Simulation summary

Compound; Symmetry; Theory; Result
tetragonal HfZr2Sb2; P4/mbm; r2SCAN meta-GGA; "colour CIELAB (L*) 75; colour CIELAB (a*) 2; colour CIELAB (b*) 2; colour CIELAB (C*) 3"
tetragonal TiNi6Al; P4/mmm; r2SCAN meta-GGA; site moments (Ti) -0.08 μB
tetragonal NdMnGe; P4/nmm; r2SCAN meta-GGA; "elastic constant (C11) 149 GPa; elastic constant (C12) 31.6 GPa; elastic constant (C13) 47.9 GPa; elastic constant (C33) 132 GPa; elastic constant (C44) 54.2 GPa; elastic constant (C66) 64.6 GPa"
cubic La2CuZn; Fm-3m; r2SCAN meta-GGA; "interband ε2 (0.5 eV) 38; interband ε2 (0.75 eV) 30; interband ε2 (1 eV) 21; interband ε2 (1.25 eV) 25; interband ε2 (1.5 eV) 24; interband ε2 (2 eV) 19"
cubic Ba3Pd4Cu4; I-43m; r2SCAN meta-GGA; energy of formation -0.3 eV/atom
tetragonal Hf6ZnAl; P4/mmm; r2SCAN meta-GGA; "electrons per atom (filled shells, Hf 5d) 3.2; band centre from the Fermi level (filled shells, Hf 5d) -1.66 eV; electrons per atom (filled shells, Zn 3d) 9.9; band centre from the Fermi level (filled shells, Zn 3d) -6.99 eV; electrons per atom (filled shells, Al 3p) 2.5; band centre from the Fermi level (filled shells, Al 3p) -2.55 eV"
CaZnMn(AsO4)2(OH)·H2O; P1; r2SCAN+U; "electron density of states mass 14 m_e; effective density of conduction states at 300 K 1.3e+21 per cm³; distance to the next conduction band of its spin 1.60 eV; hole mass 26 m_e; hole density of states mass 14 m_e; effective density of valence states at 300 K 1.3e+21 per cm³"
orthorhombic Ba2TaN3; Cmcm; r2SCAN meta-GGA; "mean Bader basin volume (Ba) 27.2 Å³; mean Bader basin volume (Ta) 12.7 Å³; mean Bader basin volume (N) 19.8 Å³"